Simulation summary

DFT (LDA) gives As replacing S (AsS) (site 3 of 4) in ordered W₀.₅Mo₀.₅S₂ (space group R3m) (+1% biaxial strain in the (0001) plane, 1/16 doping) (remark: doubtful: it includes the strain energy of another functional's geometry) a substitution energy E_sub of 2.0 eV.
DFT-PBE gives the (110) surface of zinc-blende AlAs (space group F-43m) (6.1 Å film) a mean distance to the closest neighbouring atom of 2.468 Å, a vertical distance between the film's topmost and bottommost nuclei of 4.505 Å and a separation of the closest pair of atoms of 2.453 Å.
DFT-PBE gives Ti2GeSi3 (space group C2) a separation of the closest pair of atoms of 2.556 Å.
DFT-r2SCAN predicts that ordered Cs₀.₅Rb₀.₅KSe₃ (space group Cm) has a directional harmonic mean hole mass ⟨1/m_h*⟩⁻¹ of 1.517 m_0.